Task: estimate the r2SCAN + SOC result for holes in Zr2Ni2AlBi [I-42d] (remark: The undoped crystal's own electrons and holes change the coefficient by 10 μV/K or more up to 10¹⁹ per cm³ at 600 K and up to 10²⁰ at 900 K, and the second set's often at heavier doping and lower temperature too. Those values, of which some even have their sign reversed, hang on the gap, and on giving electrons and holes the same relaxation time. HSE06 gives these bands a gap of 0.68 eV).
Answer: highest power factor over relaxation time (300 K) 25 ×10¹⁰ W/(m K² s), highest power factor over relaxation time (600 K) 37 ×10¹⁰ W/(m K² s) and highest power factor over relaxation time (900 K) 38 ×10¹⁰ W/(m K² s)